According to r²SCAN on r²SCAN+rVV10 geometries, a surface Ti atom (bonded to 5 N, and to O of the adsorbate; 0.1 Å below the adsorbate-free surface's top heavy atom; one of 2 alike) beside intact adsorbed MeSO3H on pristine TiN(100) (0.86 nm⁻² coverage) (remark: at best metastable, as a reacted form is lower) has a ground-state partial charge on Ti from Bader analysis of 1.83 e, a net Bader charge of the core-ionized titanium atom, core-hole charge included of 1.45 e and an initial-state Ti 2p3/2 CLS range over like atoms (max − min) of 0.12 eV.
According to r²SCAN on r²SCAN+rVV10 geometries, a surface Ti atom (bonded to F and 4 O; 1.4 Å below the surface's top heavy atom; one of 6 alike) of fluorinated anatase TiO2(001), with 4.7 terminal F per nm² (remark: the real surface's full reconstruction is left out) has a ground-state partial charge on Ti from Bader analysis of 2.32 e and a net Bader charge of the core-ionized titanium atom, core-hole charge included of 2.13 e.
According to r²SCAN on r²SCAN+rVV10 geometries, a surface Ti atom (bonded to 6 Si, and to 5 C of the adsorbate; 0.5 Å above the adsorbate-free surface's top heavy atom) beside intact adsorbed Pt(MeCp)Me3 on bare (001) surface of C54-TiSi₂ (0.64 nm⁻² coverage) (remark: the thin slab distorts; the surface is metastable, as it has a lower form; partly dissociated, with a bond stretched by over 18%; at best metastable, as a reacted form is lower) has a ground-state partial charge on Ti from Bader analysis of 1.39 e and a net Bader charge of the core-ionized titanium atom, core-hole charge included of 0.99 e.